optB88-vdW//rev-vdW-DF2 run on the reaction CH3CHCH* → CH3CCH* + H* on Ru(10-15) (remark: the same calculation in rev-vdW-DF2 missed its lab check) finished: transition-state energy relative to the adsorbed reactant = 0.17 eV
HSE06 run on alpha-quartz silica (space group P3221), complex formed by nitrogen replacing oxygen and interstitial hydrogen (N_O–H_i), charge -1, spin 1/2, about C1 symmetry, nucleus: O with 2 Si at 1.60 to 1.68 Å, 2.73 Å from the atom with the most spin (remark: this charge is never the stable one) finished: spin-up minus spin-down p occupation in the atom's PAW sphere = 0.054 electrons
RPBE//r²SCAN+rVV10 run on single-layer MoS2 after substitution of 2.9 S/nm² by Cl, 1.40 nm² cell finished: ΔV_vac relative to the unmodified surface, referenced to the bulk-like potential in the slab interior = -0.13 eV
r2SCAN run on AlN (aluminum nitride), complex formed by sulfur replacing nitrogen and a nitrogen-site vacancy (S_N–V_N), charge 0, atom: N with 4 Al at 1.84 to 1.90 Å, 3.2 Å from the defect finished: net Bader charge on N in the ground state = -2.41 e, shift in the QTAIM atomic charge of N from its value in the defect-free crystal = -0.01 e
r²SCAN+rVV10 run on (110)-oriented germanium with hydrogen surface termination outside the reaction site, band of the Ge-H stretch of GeH bonded to three Ge (3 modes per cell) at the reacting site after the step Si2H6(g) → Si2H5* + H* (at two bonded surface atoms (bare Ge and bare Ge)), 1.4 nm² cell (remark: the product may have lower forms) finished: mean bond distance of the stretching bonds = 1.543 angstrom, Cartesian interatomic force constant along the bond = 14.7 eV/Å²
r²SCAN+rVV10 run on Si(111) terminated with one Cl per outermost Si atom, etch step (*Si)2SiCl2 + F(g) → (*Si)SiCl2F + *Si• (F• breaking the Si-Si back bond; once the site has reacted with 1 Cl2), 1.15 nm² cell (remark: not checked against measurements; an adsorbed atom starts beneath the surface; includes the strain of a crowded layer; other bonds change too) finished: energy of the product relative to the separated reactants = -4.91 eV
rev-vdW-DF2 run on Ti(NH3)CpCl3 adsorbed on N/Ti-terminated TiN(100) (remark: this method missed its lab check) finished: E_f [Ti(s)/CH4(g)/HCl(g)/NH3(g)/H2(g) references] = -1.68 eV
B2GP-PLYP-D3(BJ)//ωB97X-D3(BJ) run on electron-impact fragmentation of BClBr gas into the cation BBr⁺ and the atomic anion Cl⁻ (remark: not checked against measurements) finished: 0 K thermochemical threshold energy = 9.59 eV